| crystal | system | method | remark | Fermi contact term for ⁶⁹Ga [MHz] | ⁶⁹Ga anisotropic hyperfine parameter b (A∥ = a + 2b) [MHz] |
|---|---|---|---|---|---|
| wurtzite GaN | F–H defect pair (F_i–H_i), charge +1, spin 1/2, about C1 symmetry, nucleus: Ga with 4 N at 1.93 to 1.96 Å, 4.32 Å from the atom with the most spin | DD-PBE0 on HSE06 geometries | a lower, rearranged state exists; the isotropic part lacks core polarization | 17.6 | 4.99 |